Simulation summary

With rev-vdW-DF2//r2SCAN+rVV10, we obtain for the reaction O-Zr(NEtMe)3* + NH2 → O-Zr(NEtMe)2(NMeCHMe)* + NH3 (hydrogen abstraction by a radical; following O-H* + Zr(NEtMe)4 → O-Zr(NEtMe)3* + HNEtMe; the grafted Zr is bonded to one O and one OH of the surface) on (101)-oriented alpha-cristobalite SiO2 with a silanol number of 4.9 OH/nm2 (all single silanols) (computational cell spanning 1.63 nm^2) (remark: not checked against measurements; depends by tenths of an eV on whether the radical is hydrogen-bonded; depends on whether the radical takes a hydrogen bond; the saddle may be that of another motion) an E_a (from the adsorbed state) of -0.01 eV, a saddle-point energy relative to the reactant asymptote of -0.30 eV, a back-reaction barrier from the surface-bound products of 0.80 eV and a largest energy rise from any state to any later state along the reaction coordinate, including product desorption of 0.20 eV.